| crystal | case | theory | remark | result |
|---|---|---|---|---|
| amorphous HfO2 with 6.7 OH per nm² | reaction [C3H4F3S]* + Hf(NMe2)4 → NMe2* + [C3H4F3S]Hf(NMe2)3 (Hf(NMe2)4 = tetrakis(dimethylamido)hafnium) at a full inhibitor layer of CF3C2H4SH (bound by CF3C2H4SH + OH* → C3H4SF3* + H2O; 3.3 per nm²), 1.19 nm² cell, gas at 10 Pa | transition-state theory on r2SCAN+rVV10 | not checked against measurements; from a constrained structure, not a true saddle; one patch of a glass that a learned potential made; with estimated vibrations | log10 of the net turnover frequency in s⁻¹ at 150 °C, neglecting competing reactions -18.6; log10 of the net turnover frequency in s⁻¹ at 250 °C, neglecting competing reactions -16.6; log10 of the net turnover frequency in s⁻¹ at 350 °C, neglecting competing reactions -15.2 |
| Cu(100), with half a layer of Cl in fourfold hollows (c(2×2)) | reaction Ru(tmm)(CO)3 → Ru(tmm)(CO)2* + CO* (and then CO leaves to the gas; Ru(tmm)(CO)3 = tricarbonyl(trimethylenemethane)ruthenium), 1.01 nm² cell | RPBE//r2SCAN+rVV10 | not checked against measurements | reaction energy from the separated reactants to the adsorbed products, with the surface annealed 1.76 eV; ΔEr for non-interacting reactants going to non-interacting products, with the surface annealed 2.13 eV; by-product desorption energy 0.37 eV |
| hydroxyl-covered wurtzite ZnO(0001) (bridging OH coverage 5.6 nm⁻²) | reaction MoCl5 → MoCl4* + Cl* at a full inhibitor layer of (dimethylamino)trimethylsilane (bound by SiMe3(NMe2) + H* → SiC3H9* + C2H7N; 2.8 per nm²), 1.44 nm² cell, gas at 10 Pa | transition-state theory on optB88-vdW//r2SCAN+rVV10 | not checked against measurements; from a constrained structure, not a true saddle; the polar slab has an unscreened field; the top may be a constrained point on the way into the layer; with estimated vibrations | lg(k/s⁻¹) for the reaction starting from the adsorbed state, 400 °C 5.0 |
| bare TiC(100) slab | (cyclopentadienyl)tris(dimethylamido)hafnium adsorbed, 1.21 nm² cell, gas at 10 Pa | transition-state theory on rev-vdW-DF2//r2SCAN+rVV10 | not checked against measurements | log10 of the equilibrium fractional coverage of the molecular (non-dissociated) precursor state at 250 °C, ignoring its reactions -7.3 |
| amorphous MoO₃, OH coverage 4.1 nm⁻² (native MoOx model) | reaction Ru(EtCp)(dmpd) → RuC14H20* (in which its Ru-C bond parts; Ru(EtCp)(dmpd) = (2,4-dimethylpentadienyl)(ethylcyclopentadienyl)ruthenium), 1.46 nm² cell, gas at 10 Pa | transition-state theory on HSE06-D3(BJ)//r2SCAN+rVV10 | r2SCAN+rVV10 missed its lab check on sticking probabilities; a spin crossing wasn't calculated; an approximate top, which may be no true saddle; its electronic state is in doubt; one patch of a glass that a learned potential made; the path was followed in a higher electronic state; with estimated vibrations | log10(k_rev/s⁻¹) at 250 °C 3.0 |
| amorphous Al2O3 with 7.2 OH per nm² | reaction [C6H6N]* + WOCl4 → Cl* + [C6H6N]WOCl3 at a full inhibitor layer of aniline (bound by aniline + OH* → C6H6N* + H2O; 4.5 per nm²), less one molecule per cell,, 1.11 nm² cell | optB88-vdW//r2SCAN+rVV10 | not checked against measurements; from a constrained structure, not a true saddle; one patch of a glass that a learned potential made; the slab has a lower form | TS energy relative to separated reactants 0.11 eV; barrier height measured from the adsorbed state 1.02 eV |
| O-terminated TiN(111) with 1 ML O on the sites of the next N layer and H on 1/3 of the O atoms | reaction O-H* + Ru(acac)2(CO)2 → O-Ru(acac)(CO)2* + Hacac (Ru(acac)2(CO)2 = bis(acetylacetonato)dicarbonylruthenium), 1.62 nm² cell | optB88-vdW//r2SCAN+rVV10 | not checked against measurements | overall energy change of reaction from isolated reactants to isolated products -0.36 eV; ΔEr for non-interacting reactants going to non-interacting products, with the surface annealed -0.62 eV |
| amorphous SiO₂ surface with an OH density of 4.1 nm⁻² | reaction O-H* + Ir(MeCp)(chd) → O-Ir(chd)* + MeCpH (Ir(MeCp)(chd) = (1,3-cyclohexadiene)(methylcyclopentadienyl)iridium) at a full inhibitor layer of (dimethylamino)trimethylsilane (bound by SiMe3(NMe2) + H* → SiC3H9* + C2H7N; 2.8 per nm²), less one molecule per cell,, 1.45 nm² cell, gas at 10 Pa | transition-state theory on optB88-vdW//r2SCAN+rVV10 | not checked against measurements; one patch of a glass that a learned potential made; the slab has a lower form; with estimated vibrations | log10 of the net turnover frequency in s⁻¹ at 150 °C, neglecting competing reactions -11.2; log10 of the net turnover frequency in s⁻¹ at 250 °C, neglecting competing reactions -9.2; log10 of the net turnover frequency in s⁻¹ at 350 °C, neglecting competing reactions -7.9 |
| bare Ru(10-10) | reaction Ru(EtCp)2 → C14H17Ru* + H* (by C-H scission; Ru(EtCp)2 = bis(ethylcyclopentadienyl)ruthenium) at a full inhibitor layer of (dimethylamino)trimethylsilane (bound by SiMe3(NMe2) → SiC5H14N* + ½ H2; 2.2 per nm²), less one molecule per cell,, 0.92 nm² cell, gas at 10 Pa | transition-state theory on rev-vdW-DF2//r2SCAN+rVV10 | not checked against measurements; its electronic state is in doubt; r2SCAN+rVV10's magnetism here may be an artefact; with estimated vibrations | log10(k_rev/s⁻¹) at 250 °C 3.4; decadic logarithm of the reaction probability per incident molecule at 250 °C 0.0 |
| amorphous InGaZnO₄ surface with an OH density of 6.9 nm⁻² | reaction MoF6 → MoF5* + F* (with one of the surface's O pulled off it and onto the Mo), 1.16 nm² cell | ωB97M-V//r2SCAN+rVV10 | r2SCAN+rVV10 missed its lab check on barriers; a lower, reacted state exists; an approximate top, which may be no true saddle; includes a rearrangement of the surface; one patch of a glass that a learned potential made; other bonds change too; the saddle covers only part of the step; the saddle may be that of another motion; the slab has a lower form | barrier height measured from the adsorbed state -0.06 eV |
| Mo(110), with half a layer of O in threefold hollows (2×1) | MoCl5 adsorbed on a full inhibitor layer of butanethiol (bound by BuSH → C4H9S* + ½ H2; 5.0 per nm²), less one molecule per cell,, 1.82 nm² cell, gas at 10 Pa | transition-state theory on rev-vdW-DF2//r2SCAN+rVV10 | not checked against measurements; each molecule is taken to wait as the bound ion; the adsorbed precursor is ionized, so this holds only at about one per cell; the reference layer relaxed to a lower form; with estimated vibrations | log10 of the equilibrium fractional coverage of the molecular (non-dissociated) precursor state at 400 °C, ignoring its reactions -4.0 |
| rutile SnO₂(110), hydroxylated (terminal OH: 4.7 nm⁻², bridging OH: 4.7 nm⁻²) | MoO2Cl2 adsorbed on a full inhibitor layer of (dimethylamino)trimethylsilane (bound by SiMe3(NMe2) + H* → SiC3H9* + C2H7N; 2.3 per nm²), less one molecule per cell,, 1.29 nm² cell | transition-state theory on optB88-vdW//r2SCAN+rVV10 | not checked against measurements; sensitive to the slab's thickness; with estimated vibrations | Arrhenius activation energy of molecular desorption at 400 °C 0.82 eV; log10(k_des/s⁻¹) for molecular desorption at 250 °C 9.5; log10(k_des/s⁻¹) for molecular desorption at 400 °C 11.3; log10(k_des/s⁻¹) for molecular desorption at 550 °C 12.4 |
| AlN(0001), with NH2 on three in four of the top Al atoms and NH3 on the rest, carrying the product of N-H* + Ru(EtCp)(NC4H4) → N-Ru(EtCp)* + pyrrole | reaction Ru(EtCp)* + H2 → RuH(EtCp)* + H* (with that H on an atom that held the fragment), 1.00 nm² cell | r2SCAN+rVV10 | the polar slab has an unscreened field; the precursor's own reaction is doubtful | H–N bond length of the newly formed bond in the product 1.01 Å; Ru–H bond length of the newly formed bond in the product 1.64 Å |
| Si(100)-(2×1), with one OH and one H on each dimer, and every OH on the same side of the row | reaction Si-H* + MoCl5 → Si-MoCl4* + HCl, 1.18 nm² cell | optB88-vdW//r2SCAN+rVV10 | r2SCAN+rVV10 missed its lab check on barriers; a lower path may exist; a lower, reacted state exists; includes a surface proton's move | barrier height measured from the adsorbed state 1.51 eV |
| Si0.5Ge0.5(100), with OH on each dimer's Si and H on its Ge, on alternate sides of the row | reaction Ge-H* + MoCl5 → Ge-MoCl4* + HCl at a full inhibitor layer of (dimethylamino)trimethylsilane (bound by SiMe3(NMe2) + H* → SiC3H9* + C2H7N; 3.3 per nm²), less one molecule per cell,, 1.22 nm² cell, gas at 10 Pa | transition-state theory on rev-vdW-DF2//r2SCAN+rVV10 | not checked against measurements; an electron may have moved between the precursor and the surface; from a constrained structure, not a true saddle; one random arrangement of the alloy; with estimated vibrations | lg(k/s⁻¹) for the reaction starting from the adsorbed state, 400 °C -0.8 |
| amorphous TiO₂ carrying chemisorbed O-Ru(EtCp)* (from Ru(EtCp)(NC4H4) + O-H*, pyrrole eliminated), 4.1 OH per nm² | reaction Ru(EtCp)* + H2 → RuH* + EtCpH, 1.46 nm² cell | HSE06-D3(BJ)//r2SCAN+rVV10 | not checked against measurements; one patch of a glass that a learned potential made | overall energy change of reaction from isolated reactants to isolated products 2.23 eV |